Computed values

compound; space group; case; method; remark; result
orthorhombic Ba1 Ca1 O6 Ti2; Imm2; -; SevenNet-l3i5+D3(BJ) (machine-learned potential); -; mean atomic volume 12.2 Å^3/atom
Pb2MgH6; I4/mmm; -; DFT (LDA); -; Fermi-level density of states 0.089 states/eV per atom
cubic SrZrO3 (strontium zirconium trioxide); Pm-3m; at 20 GPa; DFT-PBEsol; doubtful; orientationally averaged effective hole mass (harmonic average) 1.140 mₑ
tetragonal C1 N1 Nb2; P4/mmm; -; AM05; -; "electronic density of states near the Fermi level (within about 0.2 eV) 0.442 states/eV per atom; mean Fermi velocity ⟨v_F⟩ 7.817 10⁵ m/s"
trigonal Ge2 Sc2 Se5; P-3m1; -; MACE-MPA-0 (machine-learned potential); doubtful: it includes the strain energy of another functional's geometry; formation energy from the elements -0.98 eV atom⁻¹
rhombohedral Cd1 Mg1 O4 Zn2; R3m; +1.5% biaxial strain in the (0001) plane; SevenNet-0 (machine-learned potential); -; "E_strained − E_unstrained 3.448 meV per atom; mean in-plane stress (negative in compression) 2.706 GPa"
tetragonal Ag2 Br4 Pd1; P4/mmm; -; DFT-PBEsol; -; mean atomic volume 24.8 Å^3/atom
tetragonal Hf2 Rh1 V1; P4/mmm; P4/mmm order with 33% unlike pairs; LAK; -; electronic density of states near the Fermi level (within about 0.4 eV) 0.962 states/eV per atom
TiO2-II; Pbcn; +0.5% uniaxial strain along [001]; DFT-r2SCAN; -; lowest zone-centre optic mode frequency (negative when imaginary) 146.1 cm^-1
orthorhombic Ga1 Rh1 Ti2; Pmmm; -; PET-OMat-S (machine-learned potential); without LO-TO splitting; highest Γ-point phonon frequency 256 cm^-1
PbSe; -; sheet; DFT-PBEsol; -; lowest zone-centre optic mode frequency (negative when imaginary) 36.13 cm^-1
orthorhombic In2 N4 Sc1 Y1; Pmm2; -0.8% uniaxial strain along [100]; optB86b-vdW; -; calculated energy band gap 1.39 eV
monoclinic Pb2 S1 Te1; Cm; -; GLLB-SC; -; calculated energy band gap 1.54 eV
Sb2O2ClBr; -; sheet; DFT-PBEsol; -; conduction band minimum below the vacuum level 4.89 eV
hexagonal La3 O6 Ti1; P-62m; -; SevenNet-l3i5 (machine-learned potential); -; mean atomic volume 20.5 Å^3/atom
Pd2Ni5; Immm; -; MACE-MPA-0 (machine-learned potential); -; "isotropic shear modulus μ (Hill approximation) 77.74 GPa; Young's modulus (Voigt–Reuss–Hill average) 205.2 GPa; polycrystalline Poisson's ratio ν (Hill average) 0.320; polycrystalline longitudinal sound velocity 5.480 km/s; transverse sound velocity v_t of the polycrystalline aggregate 2.820 km/s; Debye temperature Θ_D from the average sound velocity 407.5 K"